First-principles data

wurtzite AlN (P63mc), Ga on Al's site next to interstitial N, charge +1, spin 1, about Cs symmetry, nucleus: N with 3 Al at 1.87 to 1.91 Å and 1 Ga at 1.89 Å, 2.85 Å from the atom with the most spin, mean of 2 alike / r2SCAN on HSE06 geometries / e²Qq/h (¹⁴N): 1.22 MHz / spin-up minus spin-down electron count in the atom's Voronoi cell: 0.035 electrons